Computed values

* MgZn3O4 (P-43m): GGA-PBEsol D$_{calc}$ 5.008 g/cm^3, mean nearest-neighbour distance 1.969 Å, lattice parameter a 4.552 Å, Zn–neighbour distance averaged over the 4 closest atoms 1.973 Å, Mg–neighbour distance averaged over the 4 closest atoms 1.966 Å
* ordered Ta$_{0.75}$Nb$_{0.25}$As$_{1.5}$P$_{0.5}$ (Cm): GGA-PBE D$_{calc}$ 8.903 g/cm^3, mean nearest-neighbour distance 2.588 Å, lattice parameter a 9.300 Å, b-axis lattice constant 3.379 Å, lattice parameter c 13.73 Å, angle β between the conventional lattice vectors a and c 97.26 deg
* ordered Hf$_{0.25}$Ti$_{0.75}$O$_{2}$ (I$\bar{4}$2m): GGA-PBEsol D$_{calc}$ 6.216 g/cm^3, mean nearest-neighbour distance 1.897 Å, lattice parameter a 4.834 Å, lattice parameter c 10.29 Å, Ti–neighbour distance averaged over the 4 closest atoms 1.893 Å
* Mo$_{3}$Se$_{5}$S (Cm): PBE+D3(BJ) D$_{calc}$ 6.839 g/cm^3, mean nearest-neighbour distance 2.470 Å, lattice parameter a 5.647 Å, b-axis lattice constant 9.780 Å, lattice parameter c 6.558 Å, angle β between the conventional lattice vectors a and c 106.6 deg